Simulation summary

Sn$_4$GeSTe$_4$ (#160)
functional: PBE
remark: doubtful: the gap is so narrow that the bands may be inverted
mean electron mass: 0.26 m_e

AlGaP$_2$ (#156), biaxial ε$_∥$ = +1%, (0001) plane
functional: PBE
mean electron mass: 0.15 m_e

β-TaNO (P21/c)
functional: GLLB-SC
mean electron mass: 1.01 m_e

In$_3$GaS$_4$ (#8)
functional: PBE+D3
mean electron mass: 0.16 m_e

beta-GaSe (P63/mmc), +1.12% shear strain between [1-100] and [0001]
functional: LDA
remark: doubtful
mean electron mass: 0.10 m_e
observed: unstrained GaSe (hexagonal, P63/mmc): electron mass 0.5 m_e (in the basal plane)

SnScSbTe$_4$, sheet
functional: PBEsol
mean electron mass: 0.19 m_e

Cu$_2$GaAlO$_4$ (#164), uniaxially strained by +1% along [11$\bar{2}$0]
functional: PBEsol
mean electron mass: 0.54 m_e

InGa$_3$Se$_4$ (#156)
functional: rev-vdW-DF2
mean electron mass: 0.08 m_e

Al$_4$NPAs$_2$ (#8)
functional: r2SCAN
mean electron mass: 0.18 m_e

Hf$_2$TiSiO$_8$ (#119)
functional: PBEsol
mean electron mass: 1.67 m_e

SbAlSe$_2$Te (#160)
functional: PBE+D3(BJ)
remark: doubtful: the gap is so narrow that the bands may be inverted
mean electron mass: 0.23 m_e

KSrCO3F (P-6m2), +4.5% uniaxial strain along [0001]
functional: PBE+D3(BJ)-ATM
mean electron mass: 0.62 m_e

InAlSb$_2$ (#156), biaxial ε$_∥$ = -1.5%, (0001) plane
functional: LDA
mean electron mass: 0.03 m_e

ZrSi$_2$C$_3$ (#119)
functional: PBEsol
remark: doubtful: the gap is so narrow that the bands may be inverted
mean electron mass: 0.27 m_e

TiO$_2$(B) (#12)
functional: r2SCAN
mean electron mass: 2.12 m_e
observed: TiO2 (anatase, I41/amd): electron mass 1 m_e (smallest effective mass, slightly oxygen-deficient)

GeSi$_5$C$_6$ (#156), using the PbSi$_5$C$_6$ cell parameters
functional: PBE
mean electron mass: 0.46 m_e

Sr$_2$ZrTiO$_6$ (#25), pressurized to 8 GPa
functional: r2SCAN
mean electron mass: 1.13 m_e

InVO4 (I41/a), +0.75% uniaxial strain along [110]
functional: PBEsol
mean electron mass: 1.13 m_e

cubic CsPbBr$_3$, biaxial ε$_∥$ = +1.5%, (001) plane
functional: LAK
mean electron mass: 0.26 m_e

La$_2$YAlO$_6$ (#123)
functional: r2SCAN
mean electron mass: 0.74 m_e

Cd2PbSSe2 (I-4m2)
functional: PBEsol
mean electron mass: 0.26 m_e

MnBiSbTe$_4$, sheet, biaxially strained in plane by +2.4%
functional: r²SCAN+rVV10
mean electron mass: 0.11 m_e

zinc-blende GaAs (F-43m)
functional: LDA
mean electron mass: 0.03 m_e
observed: electron mass 0.067 m_e (zinc blende, 0 K)

ZnAl$_2$SiN$_4$ (#6)
functional: PBEsol
mean electron mass: 0.31 m_e